Simulation summary

Within DFT (r2SCAN), a Pb-for-Ta substitution (next to 13 Mn and 3 Ta) in trigonal TaMn3 [#156] (1/9 substitution) (remark: not the ground state; doubtful: it includes the strain energy of another functional's geometry) is found to have a substitution energy of 2.64 eV. Within DFT (PBEsol), an As-for-Sb substitution (next to 3 K and 8 Rb) in hexagonal Rb4KNaSb2 [#187] (1/8 substitution) is found to have a substitution energy of 0.33 eV. A Sn-for-Ge substitution in tetragonal Zr4RhGe [#97] (1/4 substitution) was studied in rev-vdW-DF2 (remark: doubtful: it includes the strain energy of another functional's geometry), where its substitution energy equals 1.33 eV. Within DFT (PBEsol), a Ru-for-Ir substitution in triclinic Y5Ir2 [#2] (1/8 substitution) is found to have a substitution energy of 1.07 eV. Within PET-OMat-S (machine-learned potential), a Cl-for-Se substitution (next to 1 Mn, 1 Nb and 2 V) in triclinic NbVMnSe4 [#1] (1/16 substitution) is found to have a substitution energy of -0.22 eV. Co substituting for Cr (8-fold site) in Cr5Ge3C [P63/mcm] (1 in 20) was studied in DFT (PBEsol), where its substitution energy equals -0.22 eV. Within DFT (PBEsol), Au substituting for Al in MgAl2O4 [I41/amd] (1 in 8) is found to have a substitution energy of 9.24 eV. W substituting for Nb in NbMo7 [P4/mmm] (1 in 4) was studied in DFT (PBEsol), where its substitution energy equals 0.39 eV. Te substituting for As (6-fold site) in WAs2 [C2/m] (1 in 24) was studied in DFT (LDA) (remark: doubtful: it includes the strain energy of another functional's geometry), where its substitution energy equals 1.42 eV. A Cd-for-Cu substitution in cubic Ti2CoCu [#225] (1/8 substitution) was studied in DFT (PBEsol), where its substitution energy equals 1.07 eV. A Co-for-Pt substitution in monoclinic Pt4Cu3Al [#12] (1/16 substitution) was studied in r2SCAN+rVV10 (remark: doubtful: it includes the strain energy of another functional's geometry), where its substitution energy equals 0.96 eV. A Te-for-P substitution in tetragonal Nb4CoP [#124] (1/4 substitution) was studied in PET-MAD-S 1.6 (machine-learned potential), where its substitution energy equals 2.98 eV. Within BLYP, an Au-for-Zn substitution in monoclinic Ca2MgZnBi4 [#5] (1/4 substitution) (remark: doubtful: it includes the strain energy of another functional's geometry) is found to have a substitution energy of -0.38 eV. Within hybrid DFT (HSE06), a Ga-for-Ir substitution in B2 IrAl (1/16 substitution) is found to have a substitution energy of 3.25 eV. Within OFR2, a S-for-N substitution in tetragonal TiWN [#109] (1/10 substitution) (remark: doubtful: it includes the strain energy of another functional's geometry) is found to have a substitution energy of 3.02 eV. A Sb-for-Sn substitution (site 1 of 6) in monoclinic ordered Sn0.6Ge0.4 [#5] (1/18 substitution) was studied in vdW-DF3-opt1 (remark: doubtful: it includes the strain energy of another functional's geometry), where its substitution energy equals 0.32 eV. Within rMS-RPBEl, a Ti-for-Hf substitution in cubic HfPd3 [#221] (1/8 substitution) (remark: doubtful: it includes the strain energy of another functional's geometry) is found to have a substitution energy of 0.84 eV. Within r2SCAN+D3(BJ), a Sb-for-As substitution (6-fold site) in monoclinic As2SSe2 [#12] (1/12 substitution) is found to have a substitution energy of -0.20 eV. Within DFT (r2SCAN), Ti substituting for Hf (site 2 of 2) in Hf2TaSnS8 [P3m1] (1 in 8) (remark: doubtful: it includes the strain energy of another functional's geometry) is found to have a substitution energy of 0.97 eV. A Ge-for-Pt substitution in rhombohedral PtTe [#166] (1/14 substitution) was studied in DFT (r2SCAN) (remark: doubtful: it includes the strain energy of another functional's geometry), where its substitution energy equals 1.28 eV. Within hybrid DFT (HSE06), Pt substituting for Ni in ZrNiCuZn [F-43m] (1 in 8) is found to have a substitution energy of -1.37 eV. Within MACE-MPA-0 (machine-learned potential), a Bi-for-Pd substitution in B2 PdAl [#221] (1/16 substitution) is found to have a substitution energy of 4.25 eV. Within MACE-MPA-0 (machine-learned potential), Ca substituting for Er in ErPd2Si2 [I4/mmm] (1 in 5) is found to have a substitution energy of 0.79 eV. A Bi-for-Sb substitution (site 1 of 2) in tetragonal Sc8SnSb5 [#82] (1/10 substitution) was studied in TM (remark: doubtful: it includes the strain energy of another functional's geometry), where its substitution energy equals 0.66 eV.